Compound; Symmetry; Theory; Calculated band gap [eV]
VNaOCl4; C2, no. 5; DD-r2SCANH+SOC; 3.17
ordered Ba0.875Ca0.125O; P-6m2, no. 187; CAM-B3LYP; 6.93
Ni4PdCo; P2/m, no. 10; DFT-r2SCAN; 0.00
ScInB2As4; I-42m, no. 121; DFT-HSE06; 0.63